Simulation summary

formula & space group & case & functional & remark & result \\
\hline
Nb₅V & C2/m, #12 & - & DFT (LDA) & - & density of states within about 0.2 eV of the Fermi energy 1.556 states/eV per atom \\
ZrNi5B2 & Immm & (100) surface, 8.4 Å film & HSE03 & doubtful: it includes the strain energy of another functional's geometry & surface energy 2.4 J/m2 \\